Calculated properties

[GGA-PBEsol] Pb2Si3 (No. 12): volume per atom = 26.7 Å³/atom
[LDA] MoVTe4 (No. 187), uniaxial [1-100] strain of -3%: maximum site-projected spin moment = 1.148 Bohr magnetons
[GGA-PBEsol] Ra2SrHf2O7 (No. 139) (remark: doubtful: two programs disagree under PBEsol): hole effective mass (harmonic mean over directions) = 1.324 m_e
[r²SCAN+D4] Cu2TeCl6 (R-3): electron band mass = 0.88 m_e